First-principles data

(La2O3)0.313(Al2O3)0.214(HfO2)0.26(SiO2)0.214 glass was studied in r²SCAN+rVV10 (remark: a learned potential made the glass), where its average Born effective charge of Al equals 2.75 e, its average Born effective charge of Hf equals 4.65 e, its average Born effective charge of La equals 4.06 e, its average Born effective charge of O equals -2.23 e and its average Born effective charge of Si equals 3.21 e. Within r²SCAN+rVV10, (Ta2O5)0.575(TiO2)0.299(ZrO2)0.126 glass (remark: a learned potential made the glass) is found to have an electronic dielectric constant of 4.52 and a relative permittivity εr (static) of 20.5.